Simulation summary

* Rh2In2Sn in P-3m1, No. 164: HSEsol bulk modulus 150 GPa
* BaRh2Sb2 in I4/mmm, No. 139: SevenNet-l3i5 (machine-learned potential) (remark: doubtful: it relaxed to a cell whose proportions differ from the given one's by over 8%) bulk modulus 59 GPa
* Eu2Mg4AgAu in Amm2: GGA-PBEsol bulk modulus 44 GPa
* LiTiPdTl in F-43m: PET-OMAD-S (machine-learned potential) bulk modulus 110 GPa
* La2NCl in R-3m, No. 166: GGA-PBEsol bulk modulus 80 GPa
* AgNi2Ga in P4/mmm, No. 123: MACE-MPA-0 (machine-learned potential) bulk modulus 148 GPa
* ordered Sr0.5Ca0.5FBr in P-1, No. 2: GGA-PBEsol bulk modulus 26 GPa
* AgIn2AsS2 in I-4m2: GGA-PBEsol bulk modulus 60 GPa
* Ba6Cu2AuBi3 in Immm, No. 71: GGA-PBEsol bulk modulus 32 GPa
* Ti2NbZn in I4/mmm: GGA-PBEsol bulk modulus 136 GPa
* V2Co in Fmmm, No. 69: GGA-PBEsol bulk modulus 226 GPa
* Sr2AuO2I in R-3m, No. 166: vdW-DF2 bulk modulus 44 GPa
* HfGaS in P4/nmm, No. 129: GGA-PBEsol bulk modulus 133 GPa
* GaInSe2 in R3m: PET-MAD-S 1.6 (machine-learned potential) bulk modulus 28 GPa
* ordered W0.5Mo0.5Te1.25Se0.75 in Pm, No. 6: rVV10 bulk modulus 43 GPa
* FeAlGe in P4/nmm, No. 129: GGA-PBEsol bulk modulus 143 GPa
* SnAsSe in Pnna: PET-OMat-S+D3(BJ) (machine-learned potential) bulk modulus 25 GPa
* SnPb3STe2Se in Pm, No. 6: GGA-PBEsol bulk modulus 45 GPa
* Au6Sb3Te2Se in Cm, No. 8: r²SCAN bulk modulus 42 GPa
* TaNb2Au6Pb3 in Cmmm, No. 65: GGA-PBEsol bulk modulus 112 GPa
* ordered Sn0.25Ge0.25Si0.5O2 in Cmmm, No. 65: PET-OMat-S (machine-learned potential) bulk modulus 224 GPa
* Ba2PCl in R-3m, No. 166: PET-OMAD-S (machine-learned potential) bulk modulus 29 GPa
* TiTaMo2 in F-43m, No. 216: EAM (force field) bulk modulus 208 GPa
* LaPt4Al3 in R-3m, No. 166: HSE bulk modulus 140 GPa